formula  symmetry  case  functional  result
Si5C  P3m1  -0.8% biaxial strain in the (0001) plane  MACE-MPA-0 (machine-learned potential)  lowest optical phonon at the zone centre (negative if imaginary) 95.99 cm⁻¹
Cs2CaSe2  Ibam  -  r2SCAN meta-GGA  lowest optical phonon at the zone centre (negative if imaginary) 29.93 cm⁻¹; mean electronic relative permittivity 3.450; long-wavelength refractive index (mean over directions) 1.857
In2AlP2As  I-4m2  -  PET-OMAD-S (machine-learned potential)  lowest optical phonon at the zone centre (negative if imaginary) 53.28 cm⁻¹; mean lattice thermal conductivity at 300 K 17.48 W/(m K); lattice thermal conductivity across the c axis at 300 K 20.21 W/(m K); mean lattice thermal conductivity at 300 K with a single isotope of each element 17.50 W/(m K)
V3Cu2  I4/mmm  -  SevenNet-0 (machine-learned potential)  lowest optical phonon at the zone centre (negative if imaginary) 109.1 cm⁻¹
TaP2  C2/m  -  PET-OMAD-S (machine-learned potential)  lowest optical phonon at the zone centre (negative if imaginary) 131.9 cm⁻¹
TlRbBi2S4  C2  -  PET-OMAD-S (machine-learned potential)  lowest optical phonon at the zone centre (negative if imaginary) 25.42 cm⁻¹
GaB2As2Sb  Imm2  -  PET-OMAD-S (machine-learned potential)  lowest optical phonon at the zone centre (negative if imaginary) 86.56 cm⁻¹
ordered CdBeS1.5Se0.5  R3m  -0.5% uniaxial strain along [1-100]  r2SCAN meta-GGA  lowest optical phonon at the zone centre (negative if imaginary) 31.69 cm⁻¹; mean electronic relative permittivity 5.460; long-wavelength refractive index (mean over directions) 2.337
Zn2PbO4  Fd-3m  -  DFT (PBEsol)  lowest optical phonon at the zone centre (negative if imaginary) 97.32 cm⁻¹
AuHg2BSe2S2  Pmn21  -  DFT (PBEsol)  lowest optical phonon at the zone centre (negative if imaginary) 26.87 cm⁻¹
Cs5F4Cl  C2/m  -  r2SCAN meta-GGA  lowest optical phonon at the zone centre (negative if imaginary) 34.17 cm⁻¹
ordered Ta0.5Nb0.5Pd  P4/mmm  -  HSE06 hybrid DFT  lowest optical phonon at the zone centre (negative if imaginary) 89.53 cm⁻¹